Relaxed structures from a DFT study of SiHCl3 adsorbed on Ni/Si-terminated NiSi(111) precovered with 1.7 CH2CHCH2 per nm²

They can include metastable forms and reference structures, such as a clean host or a free molecule. Learned potentials proposed many of the starting structures, and made any amorphous part.

A slab (C6Cl3H11Ni42Si49), relaxed in rev-vdW-DF2 with the first 51 atoms held:
111
Lattice="12.2077 0 0 -3.6401 9.4845 0 0 0 27.5" pbc="T T F"
Si 10.925 0.632 6
Si 5.643 3.794 6
Si 0.36 6.955 6
Ni 10.224 2.833 6.214
Ni 4.942 5.995 6.214
Ni -0.341 9.156 6.214
Si 5.426 0.475 6.349
Si 0.144 3.637 6.349
Si 7.069 6.798 6.349
Si 1.746 1.488 6.425
Si 8.671 4.65 6.425
Si 3.389 7.811 6.425
Ni 3.874 2.291 6.56
Ni -1.409 5.453 6.56
Ni 5.516 8.614 6.56
Si 8.455 1.331 6.774
Si 3.172 4.492 6.774
Si -2.11 7.654 6.774
Ni 6.365 2.25 7.511
Ni 1.083 5.412 7.511
Ni 8.008 8.573 7.511
Ni -0.119 1.743 7.78
Ni 6.806 4.905 7.78
Ni 1.523 8.066 7.78
Si 9.998 2.662 8.517
Si 4.716 5.824 8.517
Si -0.567 8.985 8.517
Ni 2.372 1.702 8.731
Ni 9.297 4.863 8.731
Ni 4.015 8.025 8.731
Si 6.102 0.357 8.942
Si 4.499 2.505 8.866
Si 0.82 3.518 8.942
Si -0.783 5.667 8.866
Si 7.745 6.68 8.942
Si 6.142 8.828 8.866
Ni 8.229 1.16 9.077
Ni 2.947 4.321 9.077
Ni -2.336 7.483 9.077
Si 0.603 0.2 9.291
Si 7.528 3.361 9.291
Si 2.246 6.522 9.291
Ni 10.721 1.119 10.028
Ni 5.438 4.28 10.028
Ni 0.156 7.441 10.028
Ni 4.236 0.612 10.296
Ni -1.046 3.773 10.296
Ni 5.879 6.934 10.296
Si 2.147 1.531 11.033
Si 9.072 4.692 11.033
Si 3.789 7.854 11.033
Ni 6.723 0.563 11.237
Ni 1.439 3.742 11.231
Ni 8.372 6.903 11.268
Si 8.854 1.336 11.43
Si 3.569 4.502 11.424
Si -1.687 7.661 11.429
Si 6.818 8.707 11.425
Si 5.191 2.374 11.471
Si -0.084 5.535 11.497
Ni 0.398 0.002 11.577
Ni 7.345 3.176 11.571
Ni 2.045 6.342 11.597
Si -0.266 2.234 11.728
Si 6.633 5.396 11.714
Si 1.316 8.556 11.775
Ni 9.781 3.082 12.583
Ni 4.44 6.255 12.598
Ni -0.8 9.464 12.552
Ni 3.309 2.625 12.848
Ni -1.985 5.742 12.839
Ni 4.947 8.91 12.819
Si 6.582 0.229 13.632
Si 1.283 3.476 13.647
Ni 7.401 8.735 13.635
Ni 5.89 2.52 13.675
Ni 0.508 5.707 13.733
Si 8.163 6.518 13.652
Ni 6.39 5.039 13.841
Ni -0.393 1.792 13.862
Si 9.648 1.085 14.031
Si 8.008 3.546 14.035
Si 2.641 6.718 14.05
Si -1.066 7.514 14.027
Ni 1.057 8.282 13.956
Si -2.698 9.427 13.955
Si 4.269 1.003 14.149
Si 4.311 4.246 14.108
Si -1.094 4.063 14.239
Si 5.739 7.25 14.259
C 9.045 1.667 15.775
C 8.872 3.194 15.764
C 3.69 4.849 15.835
C 3.509 6.374 15.785
C 10.198 3.956 15.929
C 4.823 7.157 15.948
H 8.093 1.172 16.022
H 2.741 4.351 16.087
H 10.01 4.999 16.236
H 4.615 8.197 16.253
H 9.798 1.349 16.52
H 8.16 3.512 16.547
H 4.44 4.55 16.591
H 2.784 6.703 16.552
H 10.83 3.487 16.703
H 5.461 6.704 16.728
Cl 2.37 1.226 17.132
H 0.672 8.546 17.083
Cl 5.641 1.56 17.749
Si 4.04 0.284 17.867
Cl 0.074 9.289 19.831

A slab (C6Cl3H11Ni42Si49), relaxed in rev-vdW-DF2 with the first 51 atoms held:
111
Lattice="12.2077 0 0 -3.6401 9.4845 0 0 0 27.5" pbc="T T F"
Si 10.925 0.632 6
Si 5.643 3.794 6
Si 0.36 6.955 6
Ni 10.224 2.833 6.214
Ni 4.942 5.995 6.214
Ni -0.341 9.156 6.214
Si 5.426 0.475 6.349
Si 0.144 3.637 6.349
Si 7.069 6.798 6.349
Si 1.746 1.488 6.425
Si 8.671 4.65 6.425
Si 3.389 7.811 6.425
Ni 3.874 2.291 6.56
Ni -1.409 5.453 6.56
Ni 5.516 8.614 6.56
Si 8.455 1.331 6.774
Si 3.172 4.492 6.774
Si -2.11 7.654 6.774
Ni 6.365 2.25 7.511
Ni 1.083 5.412 7.511
Ni 8.008 8.573 7.511
Ni -0.119 1.743 7.78
Ni 6.806 4.905 7.78
Ni 1.523 8.066 7.78
Si 9.998 2.662 8.517
Si 4.716 5.824 8.517
Si -0.567 8.985 8.517
Ni 2.372 1.702 8.731
Ni 9.297 4.863 8.731
Ni 4.015 8.025 8.731
Si 6.102 0.357 8.942
Si 4.499 2.505 8.866
Si 0.82 3.518 8.942
Si -0.783 5.667 8.866
Si 7.745 6.68 8.942
Si 6.142 8.828 8.866
Ni 8.229 1.16 9.077
Ni 2.947 4.321 9.077
Ni -2.336 7.483 9.077
Si 0.603 0.2 9.291
Si 7.528 3.361 9.291
Si 2.246 6.522 9.291
Ni 10.721 1.119 10.028
Ni 5.438 4.28 10.028
Ni 0.156 7.441 10.028
Ni 4.236 0.612 10.296
Ni -1.046 3.773 10.296
Ni 5.879 6.934 10.296
Si 2.147 1.531 11.033
Si 9.072 4.692 11.033
Si 3.789 7.854 11.033
Ni 6.721 0.58 11.233
Ni 8.366 6.886 11.235
Ni 1.445 3.742 11.265
Si 8.851 1.339 11.426
Si 3.596 4.498 11.428
Si -0.112 5.546 11.424
Si -1.71 7.662 11.431
Si 5.198 2.374 11.498
Si 6.832 8.694 11.475
Ni 0.418 0.015 11.573
Ni 7.327 3.18 11.597
Ni 2.037 6.324 11.57
Si -0.292 2.235 11.713
Si 1.375 8.557 11.738
Si 6.601 5.394 11.772
Ni 4.489 6.302 12.545
Ni 9.721 3.096 12.597
Ni -0.786 9.409 12.586
Ni 3.295 2.583 12.838
Ni -1.982 5.755 12.82
Ni 4.95 8.945 12.855
Si 6.56 0.316 13.645
Ni 0.471 5.581 13.632
Si 8.219 6.553 13.628
Ni 5.788 2.546 13.734
Si 1.234 3.363 13.65
Ni 7.524 8.845 13.682
Ni -0.541 1.885 13.84
Si 2.589 6.263 13.92
Ni 1.246 8.118 13.88
Si 1.073 0.391 14.026
Si 7.925 3.561 14.049
Si 4.218 4.352 14.03
Ni 6.339 5.121 13.951
Si -0.923 7.414 14.044
Si 9.589 1.089 14.107
Si 4.177 0.91 14.248
Si 5.909 7.325 14.168
Si -1.188 4.096 14.258
C 1.921 0.051 15.761
C 8.967 1.692 15.834
C 8.791 3.218 15.784
C -1.553 8.006 15.778
C 3.238 0.827 15.928
C 10.107 3.997 15.949
H -2.515 7.523 16.008
H 8.016 1.197 16.083
H 3.03 1.876 16.203
H 9.902 5.035 16.26
H 1.554 8.009 16.434
H 1.201 0.371 16.536
H 8.065 3.55 16.548
H -0.824 7.681 16.545
H 9.715 1.392 16.59
H 3.858 0.394 16.732
H 10.746 3.54 16.726
Cl 4.211 7.262 17.279
Cl 1.48 5.349 17.595
Si 2.18 7.274 17.558
Cl 1.74 8.189 19.338

A slab (C6Cl3H11Ni42Si49), relaxed in rev-vdW-DF2 with the first 51 atoms held:
111
Lattice="12.2077 0 0 -3.6401 9.4845 0 0 0 27.5" pbc="T T F"
Si 10.925 0.632 6
Si 5.643 3.794 6
Si 0.36 6.955 6
Ni 10.224 2.833 6.214
Ni 4.942 5.995 6.214
Ni -0.341 9.156 6.214
Si 5.426 0.475 6.349
Si 0.144 3.637 6.349
Si 7.069 6.798 6.349
Si 1.746 1.488 6.425
Si 8.671 4.65 6.425
Si 3.389 7.811 6.425
Ni 3.874 2.291 6.56
Ni -1.409 5.453 6.56
Ni 5.516 8.614 6.56
Si 8.455 1.331 6.774
Si 3.172 4.492 6.774
Si -2.11 7.654 6.774
Ni 6.365 2.25 7.511
Ni 1.083 5.412 7.511
Ni 8.008 8.573 7.511
Ni -0.119 1.743 7.78
Ni 6.806 4.905 7.78
Ni 1.523 8.066 7.78
Si 9.998 2.662 8.517
Si 4.716 5.824 8.517
Si -0.567 8.985 8.517
Ni 2.372 1.702 8.731
Ni 9.297 4.863 8.731
Ni 4.015 8.025 8.731
Si 6.102 0.357 8.942
Si 4.499 2.505 8.866
Si 0.82 3.518 8.942
Si -0.783 5.667 8.866
Si 7.745 6.68 8.942
Si 6.142 8.828 8.866
Ni 8.229 1.16 9.077
Ni 2.947 4.321 9.077
Ni -2.336 7.483 9.077
Si 0.603 0.2 9.291
Si 7.528 3.361 9.291
Si 2.246 6.522 9.291
Ni 10.721 1.119 10.028
Ni 5.438 4.28 10.028
Ni 0.156 7.441 10.028
Ni 4.236 0.612 10.296
Ni -1.046 3.773 10.296
Ni 5.879 6.934 10.296
Si 2.147 1.531 11.033
Si 9.072 4.692 11.033
Si 3.789 7.854 11.033
Ni 6.723 0.563 11.237
Ni 1.439 3.742 11.231
Ni 8.372 6.903 11.268
Si 8.854 1.336 11.43
Si 3.569 4.502 11.424
Si -1.687 7.662 11.428
Si 6.818 8.707 11.424
Si 5.191 2.374 11.471
Si -0.084 5.535 11.497
Ni 0.398 0.002 11.577
Ni 7.345 3.176 11.572
Ni 2.045 6.342 11.597
Si -0.266 2.234 11.728
Si 6.633 5.396 11.714
Si 1.316 8.556 11.774
Ni 9.781 3.083 12.583
Ni 4.44 6.256 12.598
Ni -0.8 9.464 12.553
Ni 3.309 2.626 12.848
Ni -1.985 5.742 12.839
Ni 4.947 8.91 12.818
Si 6.583 0.229 13.633
Si 1.283 3.477 13.647
Ni 7.402 8.735 13.634
Ni 5.89 2.52 13.676
Ni 0.508 5.708 13.733
Si 8.163 6.518 13.652
Ni 6.39 5.039 13.841
Ni -0.392 1.792 13.861
Si 9.649 1.085 14.03
Si 8.008 3.546 14.035
Si 2.641 6.719 14.05
Si -1.066 7.514 14.026
Ni 1.057 8.282 13.956
Si -2.698 9.427 13.956
Si 4.269 1.004 14.148
Si 4.311 4.247 14.108
Si -1.094 4.063 14.239
Si 5.74 7.25 14.259
C 9.047 1.666 15.774
C 8.872 3.193 15.764
C 3.689 4.851 15.835
C 3.509 6.376 15.785
C 10.198 3.956 15.928
C 4.824 7.158 15.948
H 8.096 1.17 16.021
H 2.739 4.354 16.086
H 10.009 4.999 16.235
H 4.615 8.198 16.253
H 9.801 1.349 16.518
H 8.16 3.511 16.547
H 4.438 4.552 16.592
H 2.784 6.705 16.551
H 10.83 3.489 16.703
H 5.461 6.705 16.728
Cl 2.407 1.238 17.142
H 0.645 8.503 17.052
Cl 5.689 1.467 17.751
Si 4.052 0.236 17.855
Cl 0.081 9.22 19.813

A slab (C6Cl3H11Ni42Si49), relaxed in rev-vdW-DF2 with the first 51 atoms held:
111
Lattice="12.2077 0 0 -3.6401 9.4845 0 0 0 27.5" pbc="T T F"
Si 10.925 0.632 6
Si 5.643 3.794 6
Si 0.36 6.955 6
Ni 10.224 2.833 6.214
Ni 4.942 5.995 6.214
Ni -0.341 9.156 6.214
Si 5.426 0.475 6.349
Si 0.144 3.637 6.349
Si 7.069 6.798 6.349
Si 1.746 1.488 6.425
Si 8.671 4.65 6.425
Si 3.389 7.811 6.425
Ni 3.874 2.291 6.56
Ni -1.409 5.453 6.56
Ni 5.516 8.614 6.56
Si 8.455 1.331 6.774
Si 3.172 4.492 6.774
Si -2.11 7.654 6.774
Ni 6.365 2.25 7.511
Ni 1.083 5.412 7.511
Ni 8.008 8.573 7.511
Ni -0.119 1.743 7.78
Ni 6.806 4.905 7.78
Ni 1.523 8.066 7.78
Si 9.998 2.662 8.517
Si 4.716 5.824 8.517
Si -0.567 8.985 8.517
Ni 2.372 1.702 8.731
Ni 9.297 4.863 8.731
Ni 4.015 8.025 8.731
Si 6.102 0.357 8.942
Si 4.499 2.505 8.866
Si 0.82 3.518 8.942
Si -0.783 5.667 8.866
Si 7.745 6.68 8.942
Si 6.142 8.828 8.866
Ni 8.229 1.16 9.077
Ni 2.947 4.321 9.077
Ni -2.336 7.483 9.077
Si 0.603 0.2 9.291
Si 7.528 3.361 9.291
Si 2.246 6.522 9.291
Ni 10.721 1.119 10.028
Ni 5.438 4.28 10.028
Ni 0.156 7.441 10.028
Ni 4.236 0.612 10.296
Ni -1.046 3.773 10.296
Ni 5.879 6.934 10.296
Si 2.147 1.531 11.033
Si 9.072 4.692 11.033
Si 3.789 7.854 11.033
Ni 6.722 0.58 11.231
Ni 8.366 6.884 11.232
Ni 1.446 3.742 11.266
Si 8.851 1.337 11.427
Si 3.595 4.501 11.427
Si -0.11 5.545 11.429
Si -1.712 7.66 11.429
Si 5.198 2.374 11.498
Si 6.832 8.691 11.481
Ni 0.417 0.015 11.573
Ni 7.327 3.181 11.596
Ni 2.038 6.324 11.573
Si -0.292 2.235 11.713
Si 1.375 8.557 11.729
Si 6.598 5.395 11.777
Ni 4.49 6.304 12.545
Ni 9.719 3.095 12.596
Ni -0.788 9.408 12.583
Ni 3.296 2.585 12.84
Ni -1.985 5.753 12.821
Ni 4.951 8.942 12.858
Si 6.559 0.316 13.643
Ni 0.476 5.581 13.641
Si 8.213 6.561 13.625
Ni 5.788 2.55 13.732
Si 1.235 3.359 13.65
Ni 7.523 8.846 13.687
Ni -0.54 1.883 13.841
Si 2.596 6.289 13.931
Ni 1.238 8.122 13.862
Si 1.077 0.391 14.033
Si 7.922 3.567 14.049
Si 4.215 4.361 14.027
Ni 6.337 5.128 13.957
Si -0.928 7.413 14.034
Si 9.588 1.089 14.106
Si 4.184 0.906 14.239
Si 5.898 7.33 14.204
Si -1.191 4.092 14.254
C 1.939 0.044 15.761
C 8.963 1.693 15.831
C 8.789 3.218 15.783
C -1.541 7.999 15.777
C 3.27 0.794 15.926
C 10.107 3.994 15.949
H -2.497 7.511 16.021
H 8.01 1.199 16.077
H 3.087 1.836 16.236
H 9.902 5.032 16.264
H 0.52 5.549 16.442
H 1.229 0.369 16.543
H 8.064 3.552 16.547
H -0.798 7.688 16.535
H 9.71 1.391 16.588
H 3.901 0.319 16.698
H 10.741 3.531 16.727
Cl 2.335 7.481 17.624
Si 1.309 5.707 17.683
Cl 2.646 4.162 17.835
Cl 0.068 5.7 19.313

A slab (C6Cl3H11Ni42Si49), relaxed in rev-vdW-DF2 with the first 51 atoms held:
111
Lattice="12.2077 0 0 -3.6401 9.4845 0 0 0 27.5" pbc="T T F"
Si 10.925 0.632 6
Si 5.643 3.794 6
Si 0.36 6.955 6
Ni 10.224 2.833 6.214
Ni 4.942 5.995 6.214
Ni -0.341 9.156 6.214
Si 5.426 0.475 6.349
Si 0.144 3.637 6.349
Si 7.069 6.798 6.349
Si 1.746 1.488 6.425
Si 8.671 4.65 6.425
Si 3.389 7.811 6.425
Ni 3.874 2.291 6.56
Ni -1.409 5.453 6.56
Ni 5.516 8.614 6.56
Si 8.455 1.331 6.774
Si 3.172 4.492 6.774
Si -2.11 7.654 6.774
Ni 6.365 2.25 7.511
Ni 1.083 5.412 7.511
Ni 8.008 8.573 7.511
Ni -0.119 1.743 7.78
Ni 6.806 4.905 7.78
Ni 1.523 8.066 7.78
Si 9.998 2.662 8.517
Si 4.716 5.824 8.517
Si -0.567 8.985 8.517
Ni 2.372 1.702 8.731
Ni 9.297 4.863 8.731
Ni 4.015 8.025 8.731
Si 6.102 0.357 8.942
Si 4.499 2.505 8.866
Si 0.82 3.518 8.942
Si -0.783 5.667 8.866
Si 7.745 6.68 8.942
Si 6.142 8.828 8.866
Ni 8.229 1.16 9.077
Ni 2.947 4.321 9.077
Ni -2.336 7.483 9.077
Si 0.603 0.2 9.291
Si 7.528 3.361 9.291
Si 2.246 6.522 9.291
Ni 10.721 1.119 10.028
Ni 5.438 4.28 10.028
Ni 0.156 7.441 10.028
Ni 4.236 0.612 10.296
Ni -1.046 3.773 10.296
Ni 5.879 6.934 10.296
Si 2.147 1.531 11.033
Si 9.072 4.692 11.033
Si 3.789 7.854 11.033
Ni 1.44 3.725 11.237
Ni 8.364 6.904 11.231
Ni 6.729 0.58 11.267
Si 8.879 1.339 11.429
Si 5.175 2.384 11.425
Si 3.571 4.498 11.43
Si -1.714 7.662 11.424
Si -0.091 5.535 11.473
Si 6.841 8.697 11.496
Ni 0.402 0.019 11.596
Ni 7.323 3.164 11.578
Ni 2.062 6.338 11.572
Si 6.659 5.396 11.728
Si 1.351 8.558 11.713
Si -0.327 2.233 11.773
Ni 9.765 3.142 12.554
Ni 4.498 6.245 12.584
Ni -0.842 9.417 12.597
Ni 3.303 2.589 12.819
Ni 4.94 8.904 12.839
Ni -1.973 5.787 12.85
Ni 5.758 2.415 13.636
Si 1.298 3.391 13.631
Si 8.207 6.639 13.646
Si 6.52 0.197 13.651
Ni 0.607 5.683 13.679
Ni 7.433 8.87 13.732
Ni 1.107 8.203 13.842
Ni 6.532 4.953 13.862
Si 0.999 0.399 14.046
Si 9.499 1.19 14.026
Ni -0.586 1.96 13.953
Si 7.867 3.103 13.957
Si 4.364 4.249 14.032
Si 2.726 6.712 14.034
Si -0.973 7.411 14.108
Si -1.013 4.165 14.154
Si 5.832 7.225 14.239
Si 4.098 0.929 14.257
C 1.866 0.059 15.781
C 3.757 4.831 15.775
C 3.588 6.359 15.764
C -1.597 8.019 15.833
C 3.181 0.839 15.946
C 4.916 7.119 15.929
H 2.803 4.338 16.019
H -2.548 7.525 16.083
H 4.73 8.162 16.237
H 2.973 1.879 16.25
H 1.14 0.393 16.545
H 4.508 4.511 16.522
H 2.876 6.68 16.547
H -0.849 7.721 16.591
H 3.818 0.386 16.726
H 5.548 6.648 16.703
Cl 9.206 4.6 17.107
Cl 0.274 4.939 17.739
Cl 11.047 1.921 17.888
Si -1.432 3.917 18.233
H 10.478 4.135 19.662
